First-principles data

[rev-vdW-DF2//r²SCAN+rVV10] Si(001)-(2×1):H at an in-plane strain of −1.5%, neutral P atom on Si's site, lateral cell area of 2.29 nm² (remark: r2SCAN+rVV10 missed its lab check): energy of the atom in the sixth layer relative to the ninth layer = 0.01 eV, segregation energy from the ninth atomic layer to the top atomic layer, with that site's H gone to the gas as ½ H2 (negative if favourable) = -0.60 eV
[ωB97M-V//r²SCAN+rVV10] H-covered Si(001)-2×1, strained by +1.5% in its plane, neutral Ge atom on Si's site, 2.44 nm² cell (remark: r2SCAN+rVV10 missed its lab check): energy of the atom in the sixth layer relative to the ninth layer = 0.00 eV
[RPBE//r²SCAN+rVV10] H-covered Si(001)-2×1, strained by −1.5% in its plane, neutral As atom on Si's site, 2.29 nm² cell (remark: r2SCAN+rVV10 missed its lab check): energy of the atom in the sixth layer relative to the ninth layer = 0.01 eV, segregation energy from the ninth atomic layer to the top atomic layer, with that site's H gone to the gas as ½ H2 (negative if favourable) = -0.97 eV
[RPBE//r²SCAN+rVV10] bare Si(001)-(2×1) surface, biaxial strain −1.5%, neutral Sb atom on Si's site, lateral cell area of 2.29 nm² (remark: r2SCAN+rVV10 missed its lab check; may include the trapping of the dopant's carrier): energy of the atom in the sixth layer relative to the ninth layer = -0.12 eV
[rev-vdW-DF2//r²SCAN+rVV10] Cl-terminated Si(001)-(2×1), neutral C atom on Si's site, lateral cell area of 2.36 nm² (remark: r2SCAN+rVV10 missed its lab check): energy of the atom in the sixth layer relative to the ninth layer = -0.03 eV